Simulation summary

1. GdGaO3(100) covered by K(110): r2SCAN+rVV10 (remark: this method failed a lab check: work of separation) W_sep 0.723 J m⁻²
2. rhombohedral GeTe(11-20)/MgB4(101) heterojunction: r2SCAN+rVV10 with HSE06 band edges hole barrier from GeTe into MgB4 -0.218 eV, electron barrier from MgB4 into GeTe -0.187 eV
3. zirconium tantalum nitride ZrTa2N (P4/nmm, tetragonal): the RPA on formation and cohesion (on r2SCAN's orbitals) cohesive energy in the random-phase approximation 7.60 eV atom⁻¹
4. cubic CdSe(100) covered by TiIr3(100): r2SCAN+rVV10 (remark: this method failed a lab check: work of separation) W_sep 2.55 J m⁻²
5. triclinic HfZrO4(001) [baddeleyite (001)] covered by Rh2O3(100): r2SCAN+rVV10 W_sep 2.75 J m⁻², minimum atom–atom distance between film and substrate 1.98 Å, interface dipole barrier -0.247 eV
6. Fm-3m HoN(100) on P4/nmm LaOF(100): r2SCAN+rVV10 W_sep 0.925 J m⁻², minimum atom–atom distance between film and substrate 2.27 Å, interface dipole barrier 1.03 eV
7. Pb2ZrTiO6(110) [perovskite (100)]/As2Se3(010) heterojunction: r2SCAN+rVV10 with HSE06 band edges hole barrier from Pb2ZrTiO6 into As2Se3 0.0471 eV
8. GaAs(110) covered by RbHgF3(110): r2SCAN+rVV10 W_sep 1.31 J m⁻², minimum atom–atom distance between film and substrate 1.85 Å, interface dipole barrier 0.0367 eV
9. trigonal La2O3(01-11)/YPO4(100) heterojunction: r2SCAN+rVV10 with HSE06 band edges hole barrier from La2O3 into YPO4 1.59 eV, electron barrier from YPO4 into La2O3 -1.01 eV
10. KCl(110)/CuGaSe2(110) heterojunction: r2SCAN+rVV10 with HSE06 band edges hole barrier from KCl into CuGaSe2 -3.35 eV, electron barrier from CuGaSe2 into KCl 1.88 eV
11. Ga2Te5(121) covered by V2AlC(0001): r2SCAN+rVV10 (remark: this method failed a lab check: work of separation) W_sep 3.20 J m⁻²
12. P21/c Ba3P14(010) on P-4m2 Ga2AsP(100) [zincblende (110)]: r2SCAN+rVV10 with HSE06 band edges hole barrier from Ba3P14 into Ga2AsP -0.649 eV, electron barrier from Ga2AsP into Ba3P14 0.0261 eV